Computed values

formula	space group	system	theory	remark	result
monoclinic Cu2Br3Cl	Pm	-	PBEsol+D3(BJ)	doubtful: it includes the strain energy of another functional's geometry	formation energy -0.47 eV/atom
hexagonal Sc-Sn compound Sc2Sn	P63/mmc	-	DFT (PBEsol)	-	density of electronic states g(E) within roughly 0.2 eV on either side of the Fermi level 1.514 states/eV per atom; VRH shear modulus G 39.80 GPa; aggregate Young's modulus Y (VRH) 102.1 GPa; elastic modulus C11 137.3 GPa; elastic modulus C12 80.32 GPa; elastic modulus C13 29.25 GPa
rhombohedral ZrTiNi2Ge2 (zirconium titanium nickel germanide)	R3m	-	HISS	-	highest zone-center phonon frequency of the computed cell 306.0 cm^-1
AgZnGaAl2	I4mm	-	PBEsol+D3	-	volume per atom 17.6 Å³ per atom
TiNb2MoN4	Pmm2	-	mBEEF	-	density of electronic states g(E) within roughly 0.2 eV on either side of the Fermi level 0.186 states/eV per atom
hexagonal Cs4Na2PAs	P-6m2	-	PET-MAD-S 1.6 (machine-learned potential)	without LO-TO splitting	top zone-centre optical mode 155 cm^-1
Hg2Cd4SeTe5	P3m1	-	PBEsol+SOC	doubtful: it includes the strain energy of another functional's geometry	formation energy -0.31 eV/atom
CdMg3O4	P-4m2	-	PET-OMat-S (machine-learned potential)	-	VRH shear modulus G 38.98 GPa; aggregate Young's modulus Y (VRH) 104.3 GPa; elastic modulus C11 176.2 GPa; elastic modulus C12 48.64 GPa; elastic modulus C13 96.38 GPa; elastic modulus C33 132.8 GPa
Hf2SiS6	P-31m	-	PET-MAD-S 1.6+D3(BJ) (machine-learned potential)	-	VRH shear modulus G 17.71 GPa; aggregate Young's modulus Y (VRH) 44.86 GPa; highest zone-center phonon frequency of the computed cell 393.7 cm^-1; alloy formation enthalpy from the P-3m1 parent compounds SiS2 and HfS2 84.80 meV/atom; ν (Hill average) 0.267
rhombohedral Rb2I2BrCl3	R3m	-	r2SCAN meta-GGA	-	directionally averaged hole effective mass (harmonic mean) 1.366 m_0; highest zone-center phonon frequency of the computed cell 259.0 cm^-1; alloy formation enthalpy from the R-3m parent compounds RbIBr2 and RbICl2 3.159 meV/atom
orthorhombic KNa2MgH5 (potassium sodium magnesium hydride)	Immm	-	DFT (PBEsol)	-	formation energy -0.24 eV/atom
rhombohedral LuTlS2 (lutetium thallium sulfide)	R-3m	-	r2SCAN meta-GGA	-	formation energy -1.69 eV/atom
tetragonal PbNi2Sn2O7 (lead nickel tin oxide)	I4/mmm	-	optPBE-vdW	not the ground state	magnetization M 0.33 μB/atom
hexagonal Sc-Pd-Ga compound ScPd2Ga	P63/mmc	-	DFT (PBEsol)	-	formation energy -0.86 eV/atom
half-Heusler HfIrSb	-	-	DFT (PBEsol)	doubtful	total (electronic + ionic) dielectric constant 21.4
tetragonal BeAg2TiSe4 (beryllium silver titanium selenide)	I-4	under an applied pressure of 3 GPa	CAM-B3LYP	-	lowest q = 0 optical phonon frequency ν_opt (minus sign if imaginary) 35.77 cm^-1